According to r2SCAN, the (100) surface of BaPbGaTaO6 in F-43m has a surface formation energy of 1.02 J m⁻².
At the PBEsol level, a (011̄8)-oriented Zr₄W₃Re₅ surface in R3̄m shows a surface formation energy of 3.10 J m⁻².
According to r2SCAN, the (111) surface of Tl2Ru2O7 in Fd-3m has a surface formation energy of 1.01 J m⁻².
According to r2SCAN, a (010)-oriented ordered Sn₀.₁Si₀.₉ surface in C2/m (remark: may be polar) has a surface formation energy of 1.46 J m⁻².